Calculated properties

We ran transition-state theory on optB88-vdW//r²SCAN+rVV10 on the reaction O-[C3H9Si]* + MoO2Cl2 → O-MoOCl2(O[C3H9Si])* at a full inhibitor layer of (dimethylamino)trimethylsilane (bound by SiMe3(NMe2) + H* → SiC3H9* + C2H7N; 2.3 per nm²), less one molecule per cell, on rutile SnO2(110) with 4.7 nm⁻² terminal OH and 4.7 nm⁻² bridging OH (1.29 nm² periodic slab, gas held at 10 Pa) (remark: not checked against measurements; a structure isn't fully relaxed; from a constrained structure, not a true saddle; sensitive to the slab's thickness; with estimated vibrations) and found that its base-10 logarithm of the unimolecular rate constant from the adsorbed state in s⁻¹ at 400 °C is -0.3.